DFT results

Within HSE, NaAgCd2In2S6 (Pc) (superlattice, 2/2 stacking) is found to have a density of 4.180 g/cm3, a mean nearest-neighbor separation of 2.491 Å, an a-axis lattice constant of 6.029 Å, a unit-cell parameter b of 8.191 Å, a c-axis length of 13.89 Å and a ∠(a, c) of the conventional cell of 115.7 degrees.
Within DFT-LDA, Hf2Ti2Fe3Ir (P4mm) (superlattice, 2/2 stacking) (remark: doubtful) is found to have a θD^el of 335.9 K.
Within HSE12, ordered InAs0.5P0.5 (P4/mmm) (superlattice, 3/3 stacking) is found to have a calculated E_gap of 0.00 eV.
Y3PAs2 (I4/mmm) was studied in r²SCAN, where its DOS within ~0.4 eV of EF equals 0.086 states/eV per atom.